Calculated properties

Compound	Case	Theory	Remark	Result
anatase-type TiO2 with Ti-site co-doping by 2 In and 1 W per 8 formula units	minimum-energy configuration among those examined, no residual stress, sp. gr. P1, anatase parent-cell axes (a ≤ b), monodomain at constant strain and 0 K	r2SCAN+rVV10 with PBEsol's Born charges and ε∞	this method missed its lab check; the cell is polar, so this may be a frozen ferroelectric's response	large-signal permittivity along b over ±1 MV/cm 64.3; field-induced polarization at 1 MV/cm along the b axis, for the stiffer field polarity 4.73 μC/cm2; ESD at 1 MV/cm along b (stiffer bias polarity) 2.03 J/cm³; induced polarisation along the b axis at 1 MV/cm (softer polarity) 6.48 μC/cm2; energy storage density at 1 MV/cm along b, in the softer direction 2.67 J/cm³
superlattice built from repeated rutile TiO2/SiO2 (001) bilayers	2/1 periodicity in cation planes, lattice fixed at its zero-stress parameters, space group P21/c, directions as in ideal rutile with a ≤ b, single domain at T = 0 K	DFT (LDA)	the same calculation in r2SCAN+rVV10 missed its lab check; undoped rutile TiO2 comes out much too soft	cross-plane relative permittivity εr between applied fields of ±1 MV/cm 53.1; induced dipole moment per unit volume perpendicular to the layers at 1 MV/cm 4.61 μC/cm2; energy-storage density W at E = 1 MV/cm (E ⊥ layers) 2.31 J/cm³
perovskite SrTiO3 with 1 Zn for Ti and 1 O vacancy in 8 formula units	lowest arrangement found, stress-free, space group Pm, pseudocubic axes a ≤ b ≤ c, single domain at 0 K and fixed strain	DFT (LDA)	the same calculation in r2SCAN+rVV10 missed its lab check; the cell is polar, so this may be a frozen ferroelectric's response; omits the quantum motion that keeps real SrTiO3 non-polar	dielectric constant along c between fields of ±1 MV/cm 115; polarization change ΔP along c under an applied field of 1 MV/cm 10.10 μC/cm2; volumetric capacitive energy density at 1 MV cm⁻¹ along c 4.25 J/cm³
rutile-phase TiO2 in which, per 8 formula units, N occupies 2 of the O sites and 1 O site is left empty	most stable arrangement identified, unstressed, Imm2 (No. 44), ideal rutile frame with a ≤ b, mechanically clamped monodomain at 0 K	DFT (LDA)	the same calculation in r2SCAN+rVV10 missed its lab check; undoped rutile TiO2 comes out much too soft	dielectric constant along c between fields of ±1 MV/cm 82.7; polarization change ΔP along c under an applied field of 1 MV/cm 7.23 μC/cm2; volumetric capacitive energy density at 1 MV cm⁻¹ along c 3.57 J/cm³
RP-phase Sr2ZrO4	film orientation: (001), biaxial strain: 0%, SG: P42/ncm, axes: ideal RP cell, a ≤ b, T: 0 K, single domain, constant strain	DFT-PBEsol	not checked against measurements	ΔD/(ε0 ΔE) normal to the film between E = ±1 MV/cm 15.4; out-of-plane induced polarization at 1 MV/cm 1.27 μC/cm2; out-of-plane Wst at 1 MV/cm 0.63 J/cm³
perovskite compound CaZrO3	epitaxial (110) film, in-plane biaxial strain of +2%, orthorhombic Pnma, pseudocubic a ≤ b, monodomain, 0 K, strain held fixed	DFT-PBEsol	not checked against measurements	ΔD/(ε0 ΔE) normal to the film between E = ±1 MV/cm 32.5; out-of-plane induced polarization at 1 MV/cm 2.79 μC/cm2; out-of-plane Wst at 1 MV/cm 1.39 J/cm³
Be-substituted rocksalt MgO (4 Be_Mg per 16-f.u. cell)	one quasi-random cell, (001) film at -1% biaxial strain, space group P1, pseudocubic axes a ≤ b, single domain at 0 K and fixed strain	r2SCAN+rVV10 with PBEsol's Born charges and ε∞	not checked against measurements; r2SCAN+rVV10 misses the rise in permittivity seen in real (Be,Mg)O films	ΔD/(ε0 ΔE) normal to the film between E = ±1 MV/cm 10.8; induced polarization along the film normal at E = 1 MV/cm (stiffer bias polarity) 0.86 μC/cm2; ESD (1 MV/cm, field normal to film, stiffer sense) 0.43 J/cm³
anatase TiO2 supercell of 8 formula units with 4 Ti replaced by Ga and 2 O vacancies	minimum-energy configuration among those examined, no residual stress, sp. gr. P1, anatase parent-cell axes (a ≤ b), monodomain at constant strain and 0 K	r2SCAN+rVV10 with PBEsol's Born charges and ε∞	this method missed its lab check; the anatase cell is probably only metastable; the anatase cell is partly reconstructed	large-signal permittivity along b over ±1 MV/cm 22.8; field-induced polarization at 1 MV/cm along the b axis, for the stiffer field polarity 1.92 μC/cm2; ESD at 1 MV/cm along b (stiffer bias polarity) 0.96 J/cm³; induced polarisation along the b axis at 1 MV/cm (softer polarity) 1.93 μC/cm2; energy storage density at 1 MV/cm along b, in the softer direction 0.97 J/cm³
Ti-site-substituted BaTiO3 in the perovskite structure (4 Sn per 8 f.u.)	one quasi-random cell, stress-free, space group Cc, pseudocubic axes a ≤ b ≤ c, single domain at 0 K and fixed strain	DFT (LDA)	the same calculation in r2SCAN+rVV10 missed its lab check; the cell is polar, so this may be a frozen ferroelectric's response	effective k value along a over ±1 MV/cm 34.4; induced polarization along the a axis at 1 MV/cm for the stiffer field polarity 2.72 μC/cm2; a-axis stored energy density U at 1 MV/cm for the stiffer polarity 1.34 J/cm³; induced polarization along the a axis at 1 MV/cm for the softer field polarity 3.19 μC/cm2; stored energy density ∫E dP from 0 to 1 MV/cm along a, in the softer sense 1.66 J/cm³
rutile-structured TiO2 with 1 indium substituted for titanium and 1 interstitially incorporated lithium per 8 formula units	lowest-energy arrangement identified, unstressed, P1, a ≤ b in the ideal rutile setting, single-domain constant-strain response at 0 K	DFT-PBEsol	the same calculation in r2SCAN+rVV10 missed its lab check; functionals disagree on how polar it is; the cell is polar, so this may be a frozen ferroelectric's response; undoped rutile TiO2 comes out much too soft	dielectric constant along c between fields of ±1 MV/cm 91.3; induced dipole moment per unit volume at 1 MV/cm along +c or −c, whichever is dielectrically stiffer 7.40 μC/cm2; stored energy density at 1 MV/cm along c (stiffer field polarity) 3.61 J/cm³; electric polarisation induced by a 1 MV/cm field in the more polarisable sense of the c axis 8.59 μC/cm2; energy storage density at 1 MV/cm in the softer direction along the c axis 4.41 J/cm³
Ti-site-substituted BaTiO3 in the perovskite structure (6 Sn per 8 f.u.)	one special quasirandom structure, stress-free geometry, space group P4mm, pseudocubic a ≤ b ≤ c, mechanically clamped single domain at 0 K	r2SCAN+rVV10 with PBEsol's Born charges and ε∞	not checked against measurements	large-signal permittivity along b over ±1 MV/cm 25.1; field-induced polarization along b at 1 MV/cm 2.14 μC/cm2; volumetric capacitive energy density at 1 MV cm⁻¹ along b 1.07 J/cm³
TiO2 in the rutile structure with Y on 2 of the Ti sites and 1 O site left vacant in 8 formula units	(101) film with in-plane lattice fixed to IrO2, most favorable arrangement found, P1 symmetry, in the ideal rutile frame, one domain, fixed-cell response at 0 K	DFT-PBEsol	the same calculation in r2SCAN+rVV10 missed its lab check; the rutile cell is partly reconstructed; the cell is polar, so this may be a frozen ferroelectric's response; undoped rutile TiO2 comes out much too soft	ΔD/(ε0 ΔE) normal to the film between E = ±1 MV/cm 50.5; induced polarization along the film normal at E = 1 MV/cm (stiffer bias polarity) 4.30 μC/cm2; ESD (1 MV/cm, field normal to film, stiffer sense) 2.12 J/cm³
anatase TiO2 supercell of 8 formula units with 2 Ti replaced by Ca and 2 O vacancies	most stable configuration found, cell and ions fully relaxed, P-1 symmetry, ideal anatase axes (a ≤ b), single-domain response at fixed strain, T = 0 K	DFT (LDA)	the same calculation in r2SCAN+rVV10 missed its lab check; the anatase cell is probably only metastable; the anatase cell is partly reconstructed	dielectric constant along c between fields of ±1 MV/cm 15.4; polarization change ΔP along c under an applied field of 1 MV/cm 1.27 μC/cm2; volumetric capacitive energy density at 1 MV cm⁻¹ along c 0.63 J/cm³
Ruddlesden-Popper Sr3Ti2O7 with 2 Hf for Ti in 2 formula units	lowest arrangement found, stress-free, space group Cc, the ideal Ruddlesden-Popper cell's axes a ≤ b, single domain at 0 K and fixed strain	r2SCAN+rVV10 with PBEsol's Born charges and ε∞	this method missed its lab check; seems to include a switch that may be irreversible; the cell is polar, so this may be a frozen ferroelectric's response	large-signal permittivity along b over ±1 MV/cm 126; field-induced polarization at 1 MV/cm along the b axis, for the stiffer field polarity 4.85 μC/cm2; ESD at 1 MV/cm along b (stiffer bias polarity) 2.23 J/cm³; induced polarisation along the b axis at 1 MV/cm (softer polarity) 17.28 μC/cm2; energy storage density at 1 MV/cm along b, in the softer direction 3.89 J/cm³
TiO2 in the rutile structure with Al on 2 of the Ti sites and 1 O site left vacant in 16 formula units	min-energy config. found, (101) film, +2% biaxial strain, SG P1, ideal rutile axes, monodomain, 0 K, const. strain	r2SCAN+rVV10 with PBEsol's Born charges and ε∞	this method missed its lab check; the rutile cell can't hold a distortion that may lower it; for one orientation of the dopants; seems to include a switch that may be irreversible; the cell is polar, so this may be a frozen ferroelectric's response; undoped rutile TiO2 comes out much too soft	ΔD/(ε0 ΔE) normal to the film between E = ±1 MV/cm 212; induced polarization along the film normal at E = 1 MV/cm (stiffer bias polarity) 10.24 μC/cm2; ESD (1 MV/cm, field normal to film, stiffer sense) 4.60 J/cm³
anatase TiO2 with 1 Sc for Ti and 1 Ta for Ti in 16 formula units	lowest arrangement found, stress-free, space group Pmm2, the ideal anatase cell's axes a ≤ b, single domain at 0 K and fixed strain	DFT (LDA)	the same calculation in r2SCAN+rVV10 missed its lab check	effective k value along a over ±1 MV/cm 57.0; P_ind along a at 1 MV/cm 4.96 μC/cm2; energy storage density (ESD) for a field of 1 MV/cm parallel to a 2.43 J/cm³